1. Cs3K2AgSb2 (R-3m), -1.2% biaxial strain parallel to (10-10): HSE06 effective mass of electrons 0.19 mₑ